First-principles data

Q: What does scalar-relativistic r²SCAN give for a two-atom system of uncharged Zn and Sn in free space (lowest potential curve found, separated-atom asymptote set to zero) (remark: not checked against measurements)?
A: The interaction energy (1.3 Å apart) is 42.15 eV, the interaction energy (1.4 Å apart) is 27.07 eV, the interaction energy (1.5 Å apart) is 17.40 eV, the interaction energy (1.6 Å apart) is 11.09 eV, the interaction energy (1.8 Å apart) is 4.134 eV and the interaction energy (2 Å apart) is 1.042 eV.